SevenNet-0 (machine-learned potential) gives tetragonal MnNiCo$_{2}$ (space group I4/mmm) (remark: doubtful: it relaxed to a cell whose proportions differ from the given one's by over 8%) a lowest optical phonon frequency at Γ (imaginary shown as negative) of 137.2 cm⁻¹.